Within r2SCAN+rVV10, a (10-10) slab of dysprosium copper tin selenide (Dy3CuSnSe7) (P63) (remark: 4f levels left out) is found to have an ionization energy of 5.68 eV.
The (010) surface of In3AlN4 (Cm) was studied in r2SCAN+rVV10, where its ionization energy equals 5.55 eV.
Within DFT-r2SCAN, the (130) surface of BiMg2O2(AsO4) (Cmcm) is found to have an ionization energy of 5.87 eV.
Within DFT-r2SCAN, stannite-type Cu2Se4SnZn(0 0 1) surface is found to have an ionization energy of 4.92 eV.
The (100) surface of InAsSe (Pbam) was studied in r2SCAN+rVV10, where its ionization energy equals 5.49 eV.
Within DFT-r2SCAN, the (100) surface of CaMgSi (Pnma) is found to have an ionization energy of 2.08 eV.
The (001) surface of BiSnSe2I (Pnma) was studied in r2SCAN+rVV10, where its ionization energy equals 5.75 eV.
A (2 1 -2) slab of lanthanum phosphide (LaP7) (P21/c) was studied in r2SCAN+rVV10, where its ionization energy equals 4.86 eV.
BrCrS(0 0 1) surface (Pmmn) was studied in r2SCAN+rVV10, where its ionization energy equals 6.42 eV.
C2Li2O4(1 0 -1) surface (P21/c) was studied in DFT-r2SCAN, where its ionization energy equals 6.81 eV.
ClIPt(1 0 0) surface (P-1) was studied in r2SCAN+rVV10, where its ionization energy equals 5.96 eV.
LaOS(1 0 0) surface (Cmce) was studied in r2SCAN+rVV10, where its ionization energy equals 5.59 eV.
Within DFT-r2SCAN, a (21-34) slab of scandium gallium oxide (Sc3GaO6) (R-3) is found to have an ionization energy of 5.66 eV.
A (0 0 1) slab of potassium zinc telluride (K2Zn3Te4) (Ibam) was studied in r2SCAN+rVV10, where its ionization energy equals 3.07 eV.
A (10-12) slab of barium strontium oxide (BaSr2O3) (P-3m1) was studied in DFT-r2SCAN, where its ionization energy equals 3.56 eV.
The (0001) surface of LiNiBO3 (P-6) was studied in r2SCAN+U, where its ionization energy equals 5.24 eV.
Within DFT-r2SCAN, the (102) surface of CdBeSe2 (I-42d) is found to have an ionization energy of 6.12 eV.
Within r2SCAN+rVV10, a (0 1 0) slab of potassium bismuth oxide (KBiO2) (C2/c) is found to have an ionization energy of 4.00 eV.
Ge2HfO6(1 1 0) surface (Pbcn) was studied in DFT-r2SCAN, where its ionization energy equals 7.92 eV.
Within r2SCAN+rVV10, the (112) surface of MgCdTe2 (P-4m2) is found to have an ionization energy of 5.84 eV.
A (1 1 1) slab of Sr2AuBi intermetallic (Fm-3m) was studied in r2SCAN+rVV10, where its ionization energy equals 2.91 eV.
A (10-11) slab of magnesium beryllium nitride (MgBe2N2) (P-3m1) was studied in DFT-r2SCAN, where its ionization energy equals 4.10 eV.
Within DFT-r2SCAN, a (1 1 -1) slab of pavonite (AgBi3S5) is found to have an ionization energy of 5.13 eV.
Within DFT-r2SCAN, a (1 3 0) slab of strontium zinc oxide (Sr4ZnO5) (I4) is found to have an ionization energy of 3.79 eV.
Within DFT-r2SCAN, SnC6P2H18Cl4(1 0 0) surface (P21/c) is found to have an ionization energy of 6.46 eV.
AsGeSe(0 0 1) surface (Pnna) was studied in r2SCAN+rVV10, where its ionization energy equals 5.91 eV.
AlCdSSb(11-20) surface (R3m) was studied in r2SCAN+rVV10, where its ionization energy equals 5.29 eV.
A (0 0 1) slab of cesium magnesium tin phosphide (Cs2Mg3SnP4) (Ibam) was studied in r2SCAN+rVV10, where its ionization energy equals 2.40 eV.
Bi2GeTe4(0001) surface (R-3m) was studied in r2SCAN+rVV10, where its ionization energy equals 5.40 eV.
Within r2SCAN+rVV10, ordered CdTe0.25Se0.5S0.25(1 0 2) surface (I-42m) is found to have an ionization energy of 5.87 eV.
Within DFT-r2SCAN, BBrMg2N2(0 0 1) surface (C2/c) is found to have an ionization energy of 6.05 eV.
Within DFT-r2SCAN, spinel O4Rh2Zn(1 1 1) surface is found to have an ionization energy of 4.19 eV.